crystal  case  method  remark  E_k(slab) after 36.6 fs [eV]  E_k(slab) after 50.6 fs [eV]  E_k(slab) after 65.7 fs [eV]  E_k(slab) after 83.2 fs [eV]  E_k(slab) after 101.2 fs [eV]  E_k(slab) after 143.2 fs [eV]
low-quartz SiO₂(0001) with 9.7 geminal silanols per square nanometre, in which 9.7 OH per square nanometre have been exchanged for Cl  one impact of a neutral 25 eV Ar atom, incident along the surface normal, aim point 0.1 Å from the topmost Si, trajectory 1.31 Å from Cl (1.5 Å above the top) and 0.10 Å from a top Si, T = 0 K, depth measured down from the topmost host atom (negative above)  r²SCAN molecular dynamics  one trajectory, not a mean  9.26  9.81  9.00  9.28  6.23  7.72